compound & symmetry & case & theory & remark & result \\
\hline
gaseous Te(SiH3) & - & name: (silyl)tellurium & binary-encounter-Bethe (BEB) theory on Hartree-Fock orbitals with an ωB97M-V threshold & not checked against measurements & total electron-impact ionization cross section at 10 eV 0.379 Å²; total electron-impact ionization cross section at 12 eV 1.33 Å²; total electron-impact ionization cross section at 15 eV 3.02 Å²; total electron-impact ionization cross section at 20 eV 5.49 Å²; total electron-impact ionization cross section at 30 eV 8.39 Å²; total electron-impact ionization cross section at 50 eV 9.84 Å² \\
amorphous Si$_3$N$_4$ surface with 4.3 NH$_2$ nm⁻² and 4.3 NH nm⁻² & - & reaction N-H* + Ru(EtCp)2 → N-Ru(EtCp)* + EtCpH (Ru(EtCp)2 = bis(ethylcyclopentadienyl)ruthenium) at a full inhibitor layer of 2,2,6,6-tetramethyl-3,5-heptanedione (enol) (bound by Hthd + NH2* → C11H19O2* + NH3; 1.7 per nm²), less one molecule per cell,, 1.16 nm² supercell, gas pressure 10 Pa & transition-state theory on optB88-vdW//r2SCAN+rVV10 & not checked against measurements; its edge-sharing tetrahedra may be unusually reactive; one patch of a glass that a learned potential made; the reference layer relaxed to a lower form; the slab has a lower form; with estimated vibrations & log10 of the reverse rate constant in s⁻¹ (250 °C) 7.2; Arrhenius activation energy of desorption of the gaseous product (250 °C) 1.73 eV; log10 of the rate constant of desorption of the gaseous product in s⁻¹ (250 °C) 1.8 \\
HI* → H* + I* on Ru/Si-terminated CsCl-type RuSi(110) & - & - & harmonic transition-state theory on RPBE//rev-vdW-DF2 & the saddle is mainly another motion than the bond's breaking & log10 of the forward rate constant in s⁻¹ (200 °C) 11.9; log10 of the forward rate constant in s⁻¹ (300 °C) 11.9; log10 of the forward rate constant in s⁻¹ (400 °C) 12.0; log10 of the backward rate constant in s⁻¹ (300 °C, per site at unit coverages) 2.1; log10 of the reaction probability per collision from the gas (300 °C) -3.1 \\
3C-SiC & F-43m, No. 216 & Li$_\text{Si}$ defect & DFT-HSE06 & a charge may not be stable & lowest stable charge -3 e \\
In-Ga-O in the amorphous phase (In:Ga at. ratio 3:1) & - & O atom (of a hydroxyl; neighbours In at 2.13 Å (which has 6 O), Ga at 2.20 Å (5 O), In at 2.25 Å (5 O); H at 0.972 Å; 0.97 Å from the defect) at interstitial H (charge +1; as a hydroxyl; nearest metals In at 2.8 Å, Ga at 2.9 Å, In at 2.9 Å, In at 3.1 Å and In at 3.1 Å) & HSE06 ΔSCF on r2SCAN geometries & a learned potential made the glass; includes a lasting rearrangement of the glass; without the cell's charged background, about 0.2 eV higher per unit of positive charge & core-level O 1s binding-energy shift (relative to its element's mean in the defect-free film) 1.57 eV \\
TiN(111), with a full layer of NH in the places of the next N & - & reaction N-H* + MoO2Cl2 → N-MoO2Cl* + HCl (first ligand exchange), lateral cell area of 0.93 nm² & transition-state theory on RPBE//r2SCAN+rVV10 & r2SCAN+rVV10 missed its lab check on barriers; a lower path may exist; other bonds change too; the path was followed in a higher electronic state & log10 of the rate constant of crossing the barrier in s⁻¹ (from the adsorbed state, 400 °C) 0.2 \\
(101)-oriented alpha-cristobalite SiO$_2$ with 4.9 Q3 Si-OH surface sites per nm² & - & band of the antisymmetric N-C stretch of CH3 bonded to N (mixed with the rock of CH3 bonded to N; skeletal bend at HfH bonded to five C, N and O; one mode per cell) at the reacting site after the step O-Hf(C5H5)(NMe2)2* → O-HfH(C5H5)(NMe2)* + MeN=CH2 (earlier: HfCp(NMe2)3 binds at O-H and loses NMe2 as HNMe2), A$_{cell}$ = 1.6 nm² & rev-vdW-DF2 & such values missed their lab check in r2SCAN+rVV10; the product may have lower forms & harmonic wavenumber 1151 cm-1 \\
a-In–Ga–Zn–O with cation ratio In:Ga:Zn = 2:1:3 & - & In atom (bonded to 6 O; 2.73 Å from the defect) at interstitial H (charge -1; as a hydroxyl; nearest metals Zn at 2.4 Å, Zn at 2.5 Å, In at 2.6 Å, In at 2.6 Å and In at 2.7 Å) & HSE06 on r2SCAN geometries & such values missed their lab check, which had only other elements; a learned potential made the glass; metals trap two of the electrons, and in HSE06 such forms are almost never as stable as charge +1; includes a lasting rearrangement of the glass & quadrupole coupling C_Q of ¹¹⁵In 199 MHz \\
amorphous In-Ga-Zn oxide (In:Ga:Zn = 4:1:1) & - & O atom (bonded to 3 In and 1 Zn; 2.70 Å from the defect) at an O vacancy holding two H (charge +2; as one H on metal and a hydroxyl; the missing O was bonded to 2 In, 1 Ga and 1 Zn; nearest metals In at 1.6 Å, Ga at 2.4 Å, In at 2.5 Å, Zn at 2.8 Å and In at 3.7 Å) & HSE06 on r2SCAN geometries & such values missed their lab check; a learned potential made the glass & quadrupole coupling C_Q of ¹⁷O 3.72 MHz \\
a-In–Ga–Zn–O with cation ratio In:Ga:Zn = 1:1:4 & - & O atom (bonded to 1 Ga and 3 Zn; 2.92 Å from the defect) at an O vacancy holding one H (charge -1; as H on metal; the missing O was bonded to 1 Ga and 2 Zn; nearest metals Zn at 1.6 Å, Zn at 1.7 Å, Zn at 2.1 Å, Zn at 2.2 Å and Zn at 3.3 Å) & HSE06 on r2SCAN geometries & such values missed their lab check; a learned potential made the glass; it may ionize in a larger cell; metals trap two of the electrons, and in HSE06 such forms are almost never as stable as charge +1; includes a lasting rearrangement of the glass & quadrupole coupling C_Q of ¹⁷O -2.68 MHz \\
the aqueous reaction Cl2 + In(OH)2(PH2)(H2O) → PH2Cl + InCl(OH)2(H2O) & - & undissociated molecules at 1 mol/L in pure water, no explicit solvent & LC-ωPBE-D3(BJ)/SMD//B3LYP-D4 & checked against only a few measurements & Gibbs energy of reaction at 25 °C -257.5 kJ/mol \\
gas-phase reaction RhCp(CO)(CNMe) → RhCp(CNMe) + CO & - & CNMe: methyl isocyanide & PBE0-D3(BJ) & not checked against measurements; a ground state's spin is unsure & bond dissociation enthalpy at 298 K 245.2 kJ/mol; reaction entropy at 298 K and 1 bar 160 J/(mol K) \\